Calculated properties

MgTc2B2 (#127)
functional: DFT (r2SCAN)
formation energy per atom: -0.4 eV/atom